First-principles data

r²SCAN run on Ruddlesden–Popper O7Ru2Sr3 in I4/mmm, no. 139, +3.6% shear deformation between [110] and [001] finished: DOS within ~0.4 eV of E_F = 0.258 states/eV per atom, electron spin polarization in an energy window around E_F = -82.50 %, highest spin magnetic moment among all atomic sites = 1.251 μB, strain energy per atom = 3.563 meV per atom, shearing stress = 2.414 GPa
AM05 run on PtB2SiO6 in R-3 finished: DOS within ~0.2 eV of E_F = 0.950 states/eV per atom
HSE06 run on Al6As5BP2 in Imm2, no. 44, ε_biax = +1% in the (001) plane finished: calculated minimum direct band gap = 1.421 eV
rev-vdW-DF2 run on ordered Sn0.5Ge0.5Bi2Te4 in Cm, no. 8, +3% strain applied along the [010] axis finished: mean atomic volume = 33.8 A^3/atom
LDA run on ordered HfCo2Mg0.5Zn0.5 in Amm2, no. 38 finished: DOS within ~0.2 eV of E_F = 0.530 states/eV per atom
PET-OMat-S (machine-learned potential) run on AuLa2Pt in Pmc2_1, no. 26 finished: lowest optical phonon frequency at Γ (imaginary shown as negative) = 48.15 cm-1
HSE06 run on Br3Mn in R-3, no. 148, ferromagnetic configuration finished: highest spin magnetic moment among all atomic sites = 4.077 μB
PBEsol run on PtTiV3Zr in R3m, no. 160 finished: formation energy = -0.40 eV atom⁻¹